{"formula": "monoclinic HfO2", "sg": "P21/c", "case": "Ti on Hf's site next to interstitial Li, in its lowest form at each charge", "xc": "DFT (r2SCAN)", "remark": "not checked against measurements", "relaxation volume in charge state 0 [Å³]": 0.0}
{"formula": "amorphous SiO2 with 1.4 free OH per nm²", "case": "ligand transfer O* + PF5 → O-PF4* + F*, which hands F to a top Si atom (originally bonded to 4 O), 1.45 nm² slab cell", "xc": "transition-state theory on ωB97M-V//r2SCAN+rVV10", "remark": "not checked against measurements; one patch of a glass that a learned potential made; the site is in a strained three-membered ring; the surface is metastable, as it has a lower form", "log10 of the gas-surface reaction rate per open site in s⁻¹ at 1 Torr and 150 °C, gas phase as the initial state": 1.4, "log10 of the gas-surface reaction rate per open site in s⁻¹ at 1 Torr and 250 °C, gas phase as the initial state": 1.2, "log10 of the gas-surface reaction rate per open site in s⁻¹ at 1 Torr and 350 °C, gas phase as the initial state": 1.1, "log10(k/s⁻¹) from the adsorbed state at 150 °C": 7.2, "log10(k/s⁻¹) from the adsorbed state at 250 °C": 8.1, "log10(k/s⁻¹) from the adsorbed state at 350 °C": 8.7}
{"formula": "Br/Si(111), coverage 1.3 Br nm⁻², adsorbed on the clean 2×2 adatom/rest-atom reconstruction", "case": "reaction Br(g) → Br(surface), 1.53 nm² slab cell", "xc": "rev-vdW-DF2//r2SCAN+rVV10", "remark": "r2SCAN+rVV10 missed its lab check on metals", "mean reaction energy between zero coverage and this coverage [eV]": -3.42}
{"formula": "pristine β-Ga2O3(010)", "case": "surface Ga atom (bonded to 5 O; 1.7 Å below the adsorbate-free surface's top heavy atom) beside the adsorbed product of the step Hf(NMe2)4 → Hf(NMe2)3* + NMe2*, θ = 0.73 nm⁻²", "xc": "r2SCAN ΔSCF on r2SCAN+rVV10 geometries", "remark": "its lab check passed, but had no case like this; the surface is metastable, as it has a lower form; its calibration, in a metal, may not carry over; the product may have lower forms", "Ga 2p3/2 core-level binding energy (CLBE, from the surface's pre-adsorption vacuum level, aligned to one measured peak) [eV]": 1123.70}
{"formula": "bare GaN(10-10) surface", "case": "O atom (bonded to C) of intact adsorbed CO, θ = 1.01 nm⁻²", "xc": "PBEsol ΔSCF on r2SCAN+rVV10 geometries", "remark": "not checked against measurements", "O 1s XPS chemical shift referenced to the O atom bonded to C in the free CO molecule [eV]": -6.65}